Task: estimate the DD-RSH-CAM result for iron replacing tantalum in LiNbO3-type LiTaO₃.
Answer: distance from the Fe atom to its nearest neighbour, O (charge -3) 2.02 Å and displacement of the Fe atom from the lattice site (charge -3) 0.04 Å